Simulation summary

crystal  system  functional  remark  result
gaseous GaCl3(PH3)⁺  doublet, in loosely held pieces, cation of: trichloro(phosphine)gallium  ωB97X-D3(BJ)  DFT may falsely share the charge between the ion's pieces  Ga Hirshfeld charge 0.59 e; lowest Hirshfeld partial charge on any Cl atom -0.10 e; most positive Hirshfeld charge on a single Cl atom -0.03 e; net Hirshfeld spin population at the Ga site 0.01; lowest integrated spin density on a single Cl atom (Hirshfeld partitioning) 0.00; maximum Hirshfeld N_α − N_β on one Cl atom 0.23
gaseous Ga(NEt2)⁺  doublet, cation of: (diethylamido)gallium  ωB97X-D3(BJ)  -  Ga Hirshfeld charge 0.52 e; NEt2 ligand charge (Hirshfeld) 0.48 e; net Hirshfeld spin population at the Ga site 0.03; Hirshfeld spin on the diethylamide ligand 0.97
gaseous GaOCl⁻  doublet, anion of: chlorooxogallium  ωB97X-D3(BJ)  -  Ga Hirshfeld charge 0.08 e; O Hirshfeld charge -0.65 e; Cl Hirshfeld charge -0.43 e; net Hirshfeld spin population at the Ga site 0.57; net Hirshfeld spin population at the O site 0.30; net Hirshfeld spin population at the Cl site 0.13
gaseous Ga(EtCp)Me2  name: (ethylcyclopentadienyl)dimethylgallium  ωB97X-D3(BJ)  -  Ga Hirshfeld charge 0.47 e; q_Hirshfeld(EtCp) -0.14 e; min. Hirshfeld charge per Me ligand -0.17 e; most positive Hirshfeld partial charge among the CH3 ligands -0.16 e
gaseous GaH2(NH3)⁺  singlet, cation of: amminedihydridogallium  ωB97X-D3(BJ)  -  Ga Hirshfeld charge 0.68 e; Hirshfeld charge per terminal H on the central Ga atom -0.05 e; Hirshfeld charge on the NH3 ligand 0.43 e
gaseous GaMe(OiPr)  name: isopropoxo(methyl)gallium  ωB97X-D3(BJ)  -  Ga Hirshfeld charge 0.36 e; Hirshfeld charge on the CH₃ ligand -0.11 e; Hirshfeld charge of the isopropoxy group -0.25 e; net Hirshfeld spin population at the Ga site 0.68; Hirshfeld spin population on CH₃ 0.19; Hirshfeld ρ_spin(OiPr) 0.14
gaseous GaClI  name: chloroiodogallium  ωB97X-D3(BJ)  -  Ga Hirshfeld charge 0.34 e; Cl Hirshfeld charge -0.22 e; I Hirshfeld charge -0.12 e; net Hirshfeld spin population at the Ga site 0.63; net Hirshfeld spin population at the Cl site 0.13; net Hirshfeld spin population at the I site 0.24
gaseous GaH3(SMe2)  name: (dimethyl sulfide)trihydridogallium  ωB97X-D3(BJ)  -  Ga Hirshfeld charge 0.17 e; Hirshfeld charge per terminal H on the central Ga atom -0.15 e; Hirshfeld charge on the dimethyl sulfide ligand 0.30 e
gaseous Ga(SiH3)3⁺  doublet, cation of: tris(silyl)gallium  ωB97X-D3(BJ)  -  Ga Hirshfeld charge 0.39 e; least positive Hirshfeld charge on one silyl ligand 0.15 e; most positive Hirshfeld charge on one silyl ligand 0.24 e; net Hirshfeld spin population at the Ga site 0.33; lowest Hirshfeld spin population on one silyl ligand 0.01; highest Hirshfeld spin population on one silyl ligand 0.35
gaseous GaBr⁻  doublet, anion of: gallium monobromide  ωB97X-D3(BJ)  -  Ga Hirshfeld charge -0.49 e; Br Hirshfeld charge -0.51 e; net Hirshfeld spin population at the Ga site 0.93; net Hirshfeld spin population at the Br site 0.07
gaseous GaMe(NCO)⁺  singlet, cation of: (isocyanato)(methyl)gallium  ωB97X-D3(BJ)  -  Ga Hirshfeld charge 0.95 e; Hirshfeld charge on the CH₃ ligand 0.13 e; Hirshfeld charge on the isocyanato ligand -0.08 e
gaseous GaMe2F⁻  doublet, anion of: fluorodimethylgallium  ωB97X-D3(BJ)  -  Ga Hirshfeld charge 0.09 e; net charge on each methyl ligand from Hirshfeld population analysis -0.33 e; F Hirshfeld charge -0.43 e; net Hirshfeld spin population at the Ga site 0.73; Hirshfeld fragment spin population per methyl ligand 0.11; net Hirshfeld spin population at the F site 0.04
gaseous GaMe(AsH3)⁻  doublet, anion of: (arsine)(methyl)gallium  ωB97X-D3(BJ)  more diffuse functions might bind the anion more; the ion is at best metastable  Ga Hirshfeld charge -0.41 e; Hirshfeld charge on the CH₃ ligand -0.40 e; Hirshfeld charge on the arsine ligand -0.20 e; net Hirshfeld spin population at the Ga site 0.62; Hirshfeld spin population on CH₃ 0.07; Hirshfeld spin population on the arsine ligand 0.32
gaseous Ga(allyl)3  name: tris(allyl)gallium  ωB97X-D3(BJ)  -  Ga Hirshfeld charge 0.46 e; least positive Hirshfeld charge on one allyl ligand -0.17 e; most positive Hirshfeld charge on one allyl ligand -0.14 e
gaseous GaCl2(NC4H8)⁻  doublet, anion of: dichloro(pyrrolidino)gallium  ωB97X-D3(BJ)  -  Ga Hirshfeld charge 0.17 e; net charge on each Cl atom from Hirshfeld population analysis -0.39 e; Hirshfeld charge on the pyrrolidino ligand -0.38 e; net Hirshfeld spin population at the Ga site 0.67; Hirshfeld ρ_s per Cl atom 0.09; Hirshfeld spin population on the pyrrolidino ligand 0.14
gaseous Ga(NCO)⁺  doublet, cation of: (isocyanato)gallium  ωB97X-D3(BJ)  -  Ga Hirshfeld charge 0.99 e; Hirshfeld charge on the isocyanato ligand 0.01 e; net Hirshfeld spin population at the Ga site 0.73; Hirshfeld spin population on the isocyanato ligand 0.27